Cd3Pb2SSe3Te [Cm, #8] | r²SCAN | hole conductivity effective mass (directional harmonic mean): 0.661 m_e
ordered Mg0.4Cd0.2Zn0.4Se [I-4m2, #119], uniaxially strained by +3.6% along [100] | r²SCAN | hole conductivity effective mass (directional harmonic mean): 0.430 m_e | ΔE vs. the undeformed cell: 5.640 meV atom⁻¹ | σ (uniaxial, tension positive): 2.005 GPa
MnC18N5H16O4 [P-1], +1.5% uniaxial strain along [001] | r2SCAN+rVV10 (remark: doubtful) | hole conductivity effective mass (directional harmonic mean): 1.409 m_e
CdCl6Si [R-3, #148] | mBEEF | hole conductivity effective mass (directional harmonic mean): 2.283 m_e
PbZrO3 [R-3c], +4.5% shear strain between [1-100] and [0001] | revTPSS | hole conductivity effective mass (directional harmonic mean): 0.742 m_e | median optical transition energy: 5.973 eV | ΔE vs. the undeformed cell: 2.695 meV atom⁻¹ | τ_shear: 2.245 GPa
AgGaOS [P1, #1], P1 ordering, 60% unlike pairs | PBEsol | hole conductivity effective mass (directional harmonic mean): 1.529 m_e
Hf3Si3N8 [R3], +3% biaxial strain in the (0001) plane | MS2 (remark: doubtful) | hole conductivity effective mass (directional harmonic mean): 1.766 m_e
Mo2Se6W [P-6m2, #187], under biaxial strain of +3% in the (0001) plane, other dimensions fixed | rev-vdW-DF2 | hole conductivity effective mass (directional harmonic mean): 0.954 m_e | ΔE vs. the undeformed cell: 23.38 meV atom⁻¹ | mean in-plane stress σ∥ (positive = tensile): 5.683 GPa